When a neutral vacancy on the Hf sublattice in tetragonal ordered Zr0.5Ti0.5HfCN (P4/mmm, no. 123) (32-atom host supercell) is calculated with r²SCAN, the density of states within about 0.4 eV of the Fermi level is 0.239 states/eV per atom.
When Ba2TiNbS6 (P-3m1) is calculated with PBEsol (remark: doubtful: the average over energy may be far from the value at the Fermi level itself, and can even change the other way), the density of states within about 0.4 eV of the Fermi level is 0.146 states/eV per atom.
When B at the N position (next to 3 Hf and 3 Zr) in rhombohedral ordered Hf0.4Zr0.4Ti0.2N (R-3m, no. 166) (6.67% B doping) is calculated with rVV10, the density of states within about 0.4 eV of the Fermi level is 0.331 states/eV per atom.
We ran r²SCAN on Fe at the Nb position in tetragonal ordered Ba0.5Sr0.5NbO3 (I4/mmm, no. 139) (1 out of 6) and found that its density of states within about 0.4 eV of the Fermi level is 0.221 states/eV per atom, its spin polarisation near the Fermi level is -17.16 %, its net spin moment of the cell is 4.111 μB and its largest spin moment on one atom is 3.593 μB.
When F at the O position (next to 1 Si) in orthorhombic MoSiO4 (Cmmm, no. 65) (25% F doping) is calculated with rSCAN, the density of states within about 0.4 eV of the Fermi level is 0.380 states/eV per atom.
We ran PBEsol on orthorhombic AlCuNiMo (Pmmm, no. 47) and found that its density of states within about 0.4 eV of the Fermi level is 0.959 states/eV per atom.
When W substituting for Mo in TaMoSe4 (P-6m2) (1 in 4) is calculated with rev-vdW-DF2, the density of states within about 0.4 eV of the Fermi level is 0.371 states/eV per atom.
We ran PBEsol on tetragonal ordered Sn0.75Si0.25 (P-4m2, no. 115) and found that its density of states within about 0.4 eV of the Fermi level is 0.081 states/eV per atom and its highest zone-centre vibration of the computed cell is 314.9 cm⁻¹.
We ran r²SCAN on a neutral vacancy on the Hf sublattice (site 2 of 2) in monoclinic Hf3CN2 (C2/m, no. 12) (30-atom host supercell) and found that its density of states within about 0.4 eV of the Fermi level is 0.200 states/eV per atom.
We ran rVV10 on Pd at the Cu position in theta-CuAl2 (I4/mcm, no. 140) (1 out of 8) and found that its density of states within about 0.4 eV of the Fermi level is 0.356 states/eV per atom.
When a neutral vacancy on the Hg sublattice in rhombohedral HgSiN2 (R3m, no. 160) (28-atom host supercell) is calculated with PBE (remark: doubtful), the density of states within about 0.4 eV of the Fermi level is 0.266 states/eV per atom.
We ran PBE on zinc-blende Sn0.5Ge0.5 and found that its density of states within about 0.4 eV of the Fermi level is 0.077 states/eV per atom, its shear modulus (Hill average) is 28.56 GPa, its Young's modulus (Hill average) is 70.82 GPa, its elastic constant C11 is 73.19 GPa, its elastic constant C12 is 31.43 GPa and its elastic constant C44 is 35.23 GPa.
When Ga at the Si position in cubic Si4GeC3 (P-43m, no. 215) (25% Ga doping) is calculated with r2SCAN+D3(BJ), the density of states within about 0.4 eV of the Fermi level is 0.216 states/eV per atom.
When hexagonal Co6LiP4 (P-6m2, no. 187) is calculated with r²SCAN, the density of states within about 0.4 eV of the Fermi level is 0.524 states/eV per atom.
When a neutral Os vacancy in TiOsP (P31m) (27-atom cell) is calculated with r²SCAN, the density of states within about 0.4 eV of the Fermi level is 0.543 states/eV per atom.
When monoclinic ordered Hf0.25Ti0.75Si2 (C2, no. 5) is calculated with PBEsol, the density of states within about 0.4 eV of the Fermi level is 0.278 states/eV per atom.
We ran PBEsol on a film with its surfaces parallel to the (11-20) planes of vanadium monoselenide (VSe) (thickness of about 7 Å, with substitution of the outermost Se by P) and found that its density of states within about 0.4 eV of the Fermi level is 1.103 states/eV per atom, its spin polarisation near the Fermi level is 49.38 % and its largest spin moment on one atom is 1.379 μB.
When a neutral interstitial C atom in A15 AuZr3 (32-atom host supercell) is calculated with r²SCAN, the density of states within about 0.4 eV of the Fermi level is 0.860 states/eV per atom.
We ran LDA on rhombohedral TaTiCN (R3m, no. 160) and found that its density of states within about 0.4 eV of the Fermi level is 0.328 states/eV per atom.
When Sr at the Ba position in monoclinic PbHgBa (C2/m, no. 12) (12.5% Sr doping) is calculated with LDA, the density of states within about 0.4 eV of the Fermi level is 0.350 states/eV per atom.
We ran rev-vdW-DF2 on rhombohedral ZnCu3Mg2 (R-3m, no. 166) and found that its density of states within about 0.4 eV of the Fermi level is 0.386 states/eV per atom.
When Pb substituting for Bi (site 1 of 2) in monoclinic BaBiO3 (C2/m) (25% Pb) is calculated with PBEsol, the density of states within about 0.4 eV of the Fermi level is 0.114 states/eV per atom.
We ran r²SCAN on monoclinic Pt2NiCoHf2Si4 (Cm, no. 8) and found that its density of states within about 0.4 eV of the Fermi level is 0.530 states/eV per atom.
When In at the Sn position in trigonal SnZrTe4 (P-3m1, no. 164) (1 out of 4) is calculated with rVV10, the density of states within about 0.4 eV of the Fermi level is 0.465 states/eV per atom.